## gas-phase reaction AlMe2Cl(PMe3) → AlMe2Cl + PMe3
PBE0-D3(BJ) results
Al-P distance to the leaving ligand in the reactant: 2.462 Å
total Wiberg-Mayer bond order to the leaving ligand: 0.58
relaxed force constant of the bond that breaks: 88 N/m
Bader charge on the leaving ligand in the reactant: 0.05 e
electronic dissociation energy to unrelaxed fragments: 158 kJ/mol